Computed values

Formula, System, Theory, Remark, "Infrared intensity (per cell, field normal to the surface) [km/mol]"
H-passivated Si(100)-2×1 surface made up of H–Si–Si–H dimers, "band of the C-H stretch of CH2 bonded to C and N (the lower in wavenumber of 2 such; one mode per cell) at the reacting site after the step Si-H* + Hf(NEtMe)4 → Si-NEtMe* + HfH(NEtMe)3, 1.2 nm² supercell", r2SCAN+rVV10, "not checked against measurements; this method's intensities are noisy on Si and Ge, and weak ones by twofold or more; the product may have lower forms", 0.7